Computed values

A complex of a substitutional aluminum impurity at the hafnium site and a substitutional aluminum impurity at the hafnium site in monoclinic hafnium dioxide (space group P2₁/c, #14) (net spin moment: 1 μB for charge +1, 0 μB for charge 0) was studied in DD-r2SCAN (remark: the same atoms are lower as another defect; the host also self-traps holes; such values missed their lab check), where its vertical photoionization energy (hole release from charge +1) equals 2.87 eV. Within r2SCAN molecular dynamics, the recoil ejection of Br from the surface of surface of amorphous InGaZnO₄, initially bare, with 1.7 HBr per nm² added (individual trajectory of bromine recoiling perpendicularly outward from 0.52 Å below the slab's highest atom, initial kinetic energy 4.917 eV, 1 Br–Ga bond to the surface, 0 K, 1.16 nm² cell) (remark: a learned potential made the glass) is found to have a greatest force pulling the Br back of 2.14 eV/Å, a rise of the Br at the greatest force of 0.73 Å, an angle of its flight from the normal (as the Br comes clear) of 30 degrees, a kinetic energy of its lateral motion (as the Br comes clear) of 0.20 eV, a kinetic energy of the slab (as the Br comes clear) of 0.33 eV and a largest displacement in the slab (as the Br comes clear) of 0.89 Å. Within finite-field PBEsol, those unreacted O-H bonds that were held in place (4 per cell) around the step Zn-O-H* + Hf(NMe2)4 → Zn-O-Hf(NMe2)3* + HNMe2 (earlier: ZnMe2 binds at O-H and loses Me as CH4, then H2O replaces the grafted group's Me with OH, releasing CH4) on alpha-cristobalite SiO₂ (101) surface carrying 4.9 × 10¹⁴ single silanols/cm² (cell area 1.6 nm²) (remark: not checked against measurements; each bond is taken as a local mode) is found to have a summed infrared intensity of their stretches (before the step, field normal to the surface) of 26 km/mol. Within r2SCAN+rVV10//rev-vdW-DF2, Ru(cyclo[CH2CHCHCHCHCH])(PhEt) adsorbed on Ru(10-11) (PhEt: ethylbenzene) (remark: the same calculation in rev-vdW-DF2 missed its lab check; an adsorbate's ring lies on the surface, and has nearly left its metal) is found to have a formation energy (against Ru(s), CH4(g) and H2(g)) of 11.09 eV. amorphous Ta39Al14N47 was studied in DFT-r2SCAN (remark: not checked against measurements; a learned potential made the glass), where its density equals 11.05 g/cm³ and its rough bulk modulus equals 220 GPa. Within DFT-r2SCAN, a substitutional arsenic impurity at the oxygen site in tetragonal perovskite barium titanium oxide (1b site, CN = 2 (Ti), d_avg = 2.05 Å) (remark: the perfect host is probably unstable at 0 K; the spin is unsure) is found to have a unpaired electrons (charge +7) of 0.0. Within rev-vdW-DF2, substitutional Si on the Se site in freestanding GaSe monolayer (remark: such values missed their lab check) is found to have a transition level above valence band (0/-1) of 1.63 eV, a transition level below conduction band (0/-1) of 0.23 eV, a transition level relative to the vacuum level (0/-1) of -4.39 eV, a transition level above valence band (-1/-2) of 2.28 eV, a transition level below conduction band (-1/-2) of -0.42 eV and a transition level relative to the vacuum level (-1/-2) of -3.73 eV. Within DFT-r2SCAN, Pd migration by the vacancy mechanism in Pd2Si (space group P-62m) (self-diffusion) is found to have a relaxation volume (in the lowest state) of -2.8 Å³ and a relaxation volume (at the transition state) of 3.3 Å³. A substitutional technetium impurity at the titanium site in tetragonal strontium titanium oxide (charge 0, spin 3/2, about C1 symmetry, nucleus: Ti with 6 O at 1.88 to 2.05 Å, 3.9 Å from the atom with the most spin, mean of 3 alike) was studied in PBEsol on HSE06 geometries (remark: hardly checked against measurements for such a metal; some of the distortion may be the host's own), where its isotropic ⁴⁷Ti hyperfine coupling a equals 1.11 MHz and its axial ⁴⁷Ti hyperfine coupling b (A∥ = a + 2b) equals -0.13 MHz. Within DFT-HSE06, a complex of a substitutional sulfur impurity at the phosphorus site and a phosphorus vacancy in zincblende indium(III) phosphide (charge +1, spin 1/2, about C1 symmetry, nucleus: In with 4 P at 2.55 to 2.56 Å, 4.23 Å from the atom with the most spin) (remark: this charge is never the stable one; the isotropic part lacks core polarization) is found to have an isotropic ¹¹⁵In hyperfine coupling a of 116 MHz and an axial ¹¹⁵In hyperfine coupling b (A∥ = a + 2b) of 7.09 MHz. Within DFT-r2SCAN, an O atom (bonded to 3 In and 1 Zn at 1.88 to 2.19 Å) in amorphous In-Ga-Zn oxide (In:Ga:Zn = 3:1:1) (defect-free, quenched sample 8) (remark: such values missed their lab check; a learned potential made the glass; the sign means little, as η is near 1) is found to have a quadrupole coupling C_Q of ¹⁷O of -1.44 MHz and a field-gradient asymmetry η of 0.91. Within r2SCAN+rVV10//rev-vdW-DF2, CH₃CH(CH₃)OH* → CH₃CH(CH₂)OH* + H* on Mo(110) precovered with 3.6 PF₃/nm² (surface cell area 1.12 nm²) (remark: the same calculation in rev-vdW-DF2 missed its lab check on clean surfaces' barriers; any barrier to entering the layer is left out) is found to have an energy of the transition state relative to the gas-phase reactant of -0.92 eV. the gas-phase reaction MoH2Cp2 + cyclo[CH2SiH2CH2SiH2] → MoH(CH2SiH2CH2SiH3)Cp2 (second reactant: a molecular model of a carbosilane ring of two Si; surface modeled: a low-k organosilicate) was studied in ωB97X-D3(BJ), where its Hirshfeld charge on the Mo in the product equals 0.43 e and its Hirshfeld charge on the Si at the reaction site in the product equals 0.29 e. Within r2SCAN+rVV10, the reaction P-O + CH3OH → P-OCH3 + H-O of one molecule with one P-O bond in phosphosilicate glass (P/Si molar ratio 0.125, simulated as Si₃₂P₄O₇₄) (at one 1.59 Å bond picked for a low transition state, with the attacked P bonded to 4 O, and the leaving O to 1 P and 1 Si at an angle of 136° to the bond, before the molecule comes) (remark: the glass is a bond-switching model) is found to have a Bader charge of the attacked P of 3.76 e and a Bader charge of the leaving O of -1.60 e. The band of the antisymmetric C-H stretch of CH2 bonded to two C (one mode per cell) at the reacting site after the step N-H* + Ru(EtCp)(dmpd) → N-Ru(EtCp)* + Hdmpd (dmpd = 2,4-dimethylpentadienyl) on β-Si₃N₄(0001) (NH₂: 6.0 nm⁻², NH: 6.0 nm⁻²) (cell area 1.5 nm²) was studied in DFT-PBEsol (remark: the product may have lower forms), where its mean length of the stretching bonds equals 1.107 Å. Within r2SCAN on a learned potential's geometries, an additional S atom in a-W₂N (averaged over cells) (remark: a learned potential made the glass; too high, as those sites weren't relaxed in DFT) is found to have a median energy of its other sites above the most stable of 3.46 eV. Interstitial K in GeAsSe (space group Pnna) was studied in r2SCAN+rVV10 (remark: this charge state isn't settled), where its Bader charge of the K atom (defect charge +1) equals 0.78 e and its Bader charge of the K atom (defect charge -1) equals 0.77 e. Within rev-vdW-DF2//r2SCAN+rVV10, the reaction Cr* + ZrCl4(g) → [1 Zr in Cr's place, with 1 Cl adsorbed]* + CrCl3(g) at a top Cr atom (originally bonded to 5 O) on bare (011̄2) facet of Cr₂O₃ (1.32 nm² surface cell) (remark: not checked against measurements) is found to have a reaction energy of the conversion of -0.19 eV. Within DFT-r2SCAN, a complex of a substitutional gallium impurity at the titanium site and a hydrogen interstitial in rutile titania (space group P4₂/mnm, #136) (defect charge of 0) (remark: such values missed their lab check) is found to have an initial-state O 1s binding-energy shift from the perfect crystal (one atom 3.0 Å from the defect's centre, the lower in value of 2 sorts there) of -0.09 eV, an initial-state O 1s binding-energy shift from the perfect crystal (one atom 3.0 Å from the defect's centre, the higher in value of 2 sorts there) of 0.01 eV, an initial-state O 1s binding-energy shift from the perfect crystal (one atom 3.5 Å from the defect's centre) of -0.05 eV, an initial-state O 1s binding-energy shift from the perfect crystal (one atom 4.3 Å from the defect's centre) of 0.18 eV and an initial-state O 1s binding-energy shift from the perfect crystal (one atom 4.7 Å from the defect's centre) of 0.12 eV. Within rev-vdW-DF2//r2SCAN+rVV10, the ligand transfer O* + TiF4 → O-TiF3* + F*, which hands F to a top Ga atom (originally bonded to 3 O) on β-Ga₂O₃ (010), clean surface (1.37 nm² surface cell) (remark: not checked against measurements; a higher saddle may lie on the way; the saddle may be that of another motion; the surface is metastable, as it has a lower form) is found to have an activation barrier (from the adsorbed state) of 0.03 eV, a transition-state energy (relative to the separated reactants) of -2.44 eV and a reverse barrier of 0.09 eV. A Pt atom (in C8H13Pt; bonded to 7 C, and to 3 Cu of the surface) of the adsorbed product of the step Pt(MeCp)Me3 → Pt(MeCp)Me2* + Me* on adsorbate-free Cu(111) (areal coverage of 1.14 per square nanometer) was studied in r2SCAN+rVV10 (remark: the product may have lower forms), where its shortest bond length Pt-C equals 2.07 Å, its longest bond length Pt-C equals 2.40 Å, its shortest bond length Pt-Cu (to the surface) equals 2.69 Å, its longest bond length Pt-Cu (to the surface) equals 2.99 Å and its height above the adsorbate-free surface's top heavy atom equals 2.5 Å. Within r2SCAN with HSE06 band edges, a substitutional hafnium impurity at the magnesium site in cubic ordered Mg₀.₂₅Zn₀.₇₅Se (space group P4̄3m, #215) (atomically ordered alloy) (remark: a further charge may be stable) is found to have a highest stable charge of 2 e and a lowest stable charge of 0.00 e. One triplet O2 molecule in amorphous Si₄₄O₆₆ (SiOₓ, x = 1.5) was studied in r2SCAN on r2SCAN+rVV10 geometries (remark: not checked against measurements; the glass is a bond-switching model; the search can miss sites where the gas takes an electron or reacts), where its barrier to permeation (highest point of the easiest path through the glass, relative to the free gas, median over 5 cells) equals 0.83 eV and its barrier to diffusion (highest point of the easiest path through the glass, relative to the lowest site, median over 5 cells) equals 0.92 eV. Within r2SCAN+rVV10//rev-vdW-DF2, the reaction Ti(N(CH3)2)3(Cp)* → Ti(N(CH3)2)3* + (Cp)* on Si-terminated C54-TiSi2(111) precovered with 7.7 CH3 per nm² (surface cell area 1.82 nm²) (remark: the same calculation in rev-vdW-DF2 missed its lab check on clean surfaces' barriers; the surface itself rearranges; only an estimate, as no saddle converged) is found to have an energy of the transition state relative to the gas-phase reactant of 1.56 eV.